Computed values

cubic ErCu4Au intermetallic (space group F-43m, #216), (110) surface plane, outermost layer a half-occupied layer of Cu, subsurface ErCu2Au / DFT-r2SCAN / work function 4.19 eV
Sc$_{6}$MgIn (space group P4/mmm, No. 123), (0 0 1) surface, ScIn termination above 2 Sc / DFT-r2SCAN / work function 3.32 eV
Ti$_{3}$Ni$_{4}$ (space group R$\bar{3}$, No. 148), (10$\bar{1}$1) surface, a half-occupied layer of Ni termination above Ni and Ti / DFT-r2SCAN / work function 3.92 eV
Sc$_{4}$Mg$_{3}$Ni (space group P4/mmm, No. 123), (1 0 1) surface, a half-occupied layer of Mg termination above Sc and Mg / DFT-r2SCAN / work function 3.30 eV
YMgZn (space group P-62m), (10-10) surface, ending in YMgZn over Mg / DFT-r2SCAN / work function 3.51 eV
Nb5Si3 (space group P63/mcm), (0001) surface, ending in 2 Nb over Nb3Si3 / DFT-r2SCAN / work function 3.26 eV
PtPb3Bi (space group P42/mnm), (110) surface, ending in Bi over 4 Pb / r²SCAN+rVV10 / work function 3.92 eV
BaMg$_{4}$Si$_{3}$ (space group P4/mmm, No. 123), (0 0 1) surface, a half-occupied layer of Ba termination above Si / DFT-r2SCAN / work function 2.78 eV